According to DFT-r2SCAN, the (21-30) surface of Y2InGa3O9 in P63cm has a specific surface energy of 1.0 J m-2.
At the DFT-PBEsol level, the (111) surface of ZrNb2W in Fm-3m shows a specific surface energy of 2.5 J m-2.
According to r²SCAN+rVV10, the (10-1) surface of ordered K0.5Na0.5SbSe2 in P-1 has a specific surface energy of 0.3 J m-2.
According to DFT-r2SCAN, the (10-13) surface of ThCoSi in P6_3/mmc has a specific surface energy of 1.5 J m-2.
According to DFT-r2SCAN, the (101) surface of rutile NbO2 in P42/mnm has a specific surface energy of 1.1 J m-2.
According to DFT-r2SCAN, the (211) surface of Si4C3 in I213 (remark: may be polar) has a specific surface energy of 2.2 J m-2.
At the DFT-r2SCAN level, the (310) surface of TiSnO4 in Pc shows a specific surface energy of 1.4 J m-2.
At the DFT-r2SCAN level, the (0001) surface of Cs3Bi2V3O12 in R3c shows a specific surface energy of 0.1 J m-2.
At the DFT-r2SCAN level, the (111) surface of BaPbTiNbO6 in F-43m shows a specific surface energy of 1.2 J m-2.
At the r²SCAN+rVV10 level, the (100) surface of Ag3CdIn4 in Amm2 shows a specific surface energy of 0.5 J m-2.
According to DFT-r2SCAN, the (110) surface of potassium dithioferrate (KFeS2) in C2/c has a specific surface energy of 0.2 J m-2.
According to DFT-r2SCAN, the (01-12) surface of Gd5Zn2As3O5 in P3m1 (remark: may be polar) has a specific surface energy of 0.9 J m-2.
According to r²SCAN+U, the (31-1) surface of K5CuO2(O2) in Cc has a specific surface energy of 0.3 J m-2.
At the r²SCAN+rVV10 level, the (331) surface of bismuth telluride iodide (BiTeI) in F-43m shows a specific surface energy of 0.3 J m-2.
According to DFT-PBEsol, the (100) surface of Tc5Si3 in I4/mcm has a specific surface energy of 2.5 J m-2.
At the r²SCAN+rVV10 level, the (112) surface of Li3GaGe2 in Cmcm shows a specific surface energy of 0.7 J m-2.
According to r²SCAN+rVV10, the (021) surface of FeSeS in Pmn2_1 (no spin) (remark: may be polar) has a specific surface energy of 1.3 J m-2.
At the DFT-r2SCAN level, the (100) surface of Ir3Ga3Ge4 in Im-3m shows a specific surface energy of 1.5 J m-2.
According to DFT-r2SCAN, the (01-11) surface of Si19As4 in P3m1 has a specific surface energy of 1.3 J m-2.
At the r²SCAN+rVV10 level, the (11-20) surface of nitrogen(III) fluoride (NF3) in P-3 (remark: perhaps lowered by a distortion) shows a specific surface energy of 0.1 J m-2.
According to DFT-r2SCAN, the (211) surface of Ba3GaO5 in I4/mcm (remark: perhaps lowered by a distortion) has a specific surface energy of 0.6 J m-2.
At the DFT-r2SCAN level, the (310) surface of thorium(IV) nitride (Th3N4) in I-43d shows a specific surface energy of 1.4 J m-2.
At the DFT-r2SCAN level, the (100) surface of PbNd2S4 in I-42d (remark: may be polar) shows a specific surface energy of 0.8 J m-2.
According to r²SCAN+rVV10, the (10-14) surface of LuSbTe3 in R-3m has a specific surface energy of 0.6 J m-2.